Computed values

Mg4AuAl [I422] by GGA-PBEsol -> compression modulus 58 GPa
W5Cr [P4/mmm, no. 123] by GGA-PBEsol -> compression modulus 314 GPa
W3NbC4 [Amm2, no. 38] by GGA-PBEsol -> compression modulus 374 GPa
MgHf2Pd3 [P4/mmm, no. 123] by PET-OMat-S (machine-learned potential) -> compression modulus 100 GPa
Sc2Mn2Ni3Rh [Fmmm] by SevenNet-0 (machine-learned potential) (remark: doubtful: it relaxed to a cell whose proportions differ from the given one's by over 8%) -> compression modulus 125 GPa
MgCdHgSe3 [Imm2, no. 44] by PET-MAD-S 1.6 (machine-learned potential) -> compression modulus 47 GPa
Sc4RuCo [I422] by HSE -> compression modulus 97 GPa
V2Ni4Al3Ga3 [I4/mmm] by GGA-PBEsol -> compression modulus 170 GPa
Hg6S3Se2Te [P3m1, no. 156] by Stillinger-Weber (force field) -> compression modulus 56 GPa
RhPSe [P2_13, no. 198] by PET-OMAD-S (machine-learned potential) -> compression modulus 151 GPa
LiRuPdIn [F-43m] by PET-OMat-S (machine-learned potential) -> compression modulus 116 GPa
Mg2Zn3O5 [Cm] by GGA-PBEsol -> compression modulus 134 GPa